First-principles data

According to r2SCAN, Rb3Sr5Ru4MoRe3O32 (space group P-4) has a formation enthalpy of -2.01 eV per atom.
At the r2SCAN level, N6Th5 (space group C2/m) shows a formation enthalpy of -1.73 eV per atom.
According to r2SCAN+rVV10, NaOH·H2O (space group P21/c) has a formation enthalpy of -1.30 eV per atom. In the lab, NaOH(H2O) (Pbca) shows a formation enthalpy of -1.27 eV/atom (298 K).
According to r2SCAN, NiPt3W2 (space group P21/m) has a formation enthalpy of -0.27 eV per atom.